Simulation summary

With HSE06+SOC, we obtain for BiScS<sub>3</sub> in P2<sub>1</sub>/m, monoclinic an intrinsic thermopower along the most conductive direction at 600 K of 180 μV K⁻¹, a thermoelectric power of the undoped crystal along its second-best conducting axis at 600 K of -378 μV K⁻¹ and a zero-doping Seebeck coefficient at 600 K in the third most conductive principal direction of 1167 μV K⁻¹.

Calculations on ZnGaAlTe<sub>4</sub> in I-4, tetragonal with r2SCAN+SOC yield an undoped a-axis Seebeck coefficient at 600 K of -148 μV K⁻¹ and a thermopower S (undoped, c direction, 600 K) of -6 μV K⁻¹.

With HSE06+SOC, we obtain for CaCuN in P4<sub>2</sub>/mmc, tetragonal a 900 K thermoelectric power (TEP) without doping of -447 μV K⁻¹.

With r2SCAN+SOC, we obtain for BaCaMgSb₂ in Cmc2₁ (remark: The undoped crystal's own electrons and holes change the coefficient by 10 μV/K or more up to 10¹⁸ per cm³ at 600 K and up to 10¹⁹ at 900 K, and the second set's often at heavier doping and lower temperature too. Those values hang on the gap, and on giving electrons and holes the same relaxation time. r2SCAN usually makes a gap too narrow. HSE06 gives these bands a gap of 0.63 eV) a 300 K thermoelectric power (TEP) without doping of -28 μV K⁻¹ and a 600 K thermoelectric power (TEP) without doping of -49 μV K⁻¹.